First-principles data

According to r2SCAN meta-GGA, ZrSi2 [Cmcm] (C49 structure, axes c < a < b, in tension along [100], other stresses relaxed) has a transverse strain perpendicular to the loading direction and to [010] at 1% tensile strain of -0.2 %, a transverse strain perpendicular to the loading direction and to [010] at 2.5% tensile strain of -0.5 %, a transverse strain perpendicular to the loading direction and to [010] at 5% tensile strain of -1.1 % and a transverse strain perpendicular to the loading direction and to [010] at 7.5% tensile strain of -1.7 %.